First-principles data

crystal  space group  case  functional  remark  result
HfTiN(100) surface  Pmn21, #31  film thickness 4.7 Å  DFT (PBE)  -  surface energy γ 2.35 J/m²
MoSSe  P63mc, #186  2D sheet, 1L nanosheet  LDA (VWN)  doubtful  conduction-band effective mass 0.54 mₑ
Na4Bi3SbSe8  R-3m  -  MACE-MPA-0 (machine-learned potential)  -  arithmetic mean of the Voigt and Reuss shear moduli 19.06 GPa; E_Hill 48.24 GPa; maximum zone-centre phonon frequency ω_max of the modelled cell 177.0 cm⁻¹; enthalpy of mixing ΔH_mix from the Fd-3m end members NaBiSe2 and NaSbSe2 -1.590 meV atom⁻¹
Ga2TeSe  -  2D sheet  HSEsol  doubtful  CBM depth below vacuum 3.77 eV